According to HSE06+SOC, electrons in the conduction band of Bi2TeSe2 (R3m) has a highest power factor over relaxation time (300 K) of 1.9 ×10¹⁰ W/(m K² s), a highest power factor over relaxation time (600 K) of 6.3 ×10¹⁰ W/(m K² s) and a highest power factor over relaxation time (900 K) of 12 ×10¹⁰ W/(m K² s).